Simulation summary

| crystal | space group | case | functional | remark | result |
|---|---|---|---|---|---|
| amorphous indium zinc oxide with an atomic In:Zn ratio of 1:2 | - | O atom (bonded to 1 In and 2 Zn; 3.54 Å from the defect) at an O vacancy (charge 0; the missing O was bonded to 1 In and 3 Zn; nearest metals Zn at 1.5 Å, Zn at 1.7 Å, Zn at 1.8 Å, In at 2.8 Å and In at 2.9 Å) | HSE06 on r2SCAN geometries | such values missed their lab check; a learned potential made the glass | nuclear quadrupole coupling constant C_Q of ¹⁷O 3.36 MHz |
| wurtzite AlN | P63mc | Au on Al's site, neutral, 2 unpaired electrons, 1e20 defects/cm³, averaged over directions | PBEsol (partly with r2SCAN force constants) + T-matrix and Boltzmann transport | the same calculation in r2SCAN missed its lab check; leaves out scattering by the defect's spin or reorientation; rough, as its electronic state depends on the k-points; sensitive to a small gap between the defect's levels | lattice thermal conductivity reduction at 300 K 74 %; additional thermal resistivity at 300 K 9.3 m K/kW |